Simulation summary

crystal	symmetry	system	measured	functional	remark	computed band gap [eV]
tetragonal KLaTi₂O₆	P4/mmm, no. 123	-	-	PBEsol	-	1.78
CaZn3O4	R3m	-3.6% uniaxial strain along [11-20], other dimensions held	-	r2SCAN	-	1.36
monoclinic SnGe₃S₂Se₂	Pm, no. 6	+2.4% uniaxial deformation along [010]	-	GW (G0W0@PBE)	-	1.08
monoclinic MnFeNi₂	C2/m, no. 12	-	-	AM05	not the ground state	0.00
orthorhombic Ag₃Cu₂NiPb₂	Amm2, no. 38	-	-	r2SCAN	-	0.00
BaPbTiSnO6	F-43m	+1.2% uniaxial strain along [001]	-	PBE	-	2.67
4H-SiC	P6₃mc, no. 186	biaxial ε_∥ = -0.75%, (0001) plane	unstrained SiC (4H, P63mc): band gap 3.23 eV (300 K)	PBEsol	-	2.06
TaMn2	P63/mmc	-1% biaxial strain in the (10-10) plane	-	PBEsol	-	0.00
WMoO6	Fm-3m	-1.2% biaxial strain in the (001) plane	-	r2SCAN	-	0.59
orthorhombic Lu₃La₃Ga₂O₁₀	Fmm2, no. 42	-	-	HSE06	-	1.42
trigonal Ga₄Se₃S	P3m1, no. 156	-4.5% equibiaxial strain in (0001), other strain components zero	-	r2SCAN+rVV10	-	1.72
rhombohedral KLiTa₂O₆	R32, no. 155	-	-	PBEsol	-	2.51
tetragonal Sr₂TiSnO₆	P4/mmm, no. 123	-	-	LDA	-	1.94
trigonal PbMgSSe	P3m1, no. 156	under an applied pressure of 2 GPa	-	GLLB-SC	-	2.45
BeHgZn2Te4	Pm	+4.5% biaxial strain in the (001) plane	-	HSE06@PBE	-	1.30
monoclinic HfTi₇Si₈	Cm, no. 8	-2.4% strain along the [010] axis, no transverse cell relaxation	-	PBE	-	0.00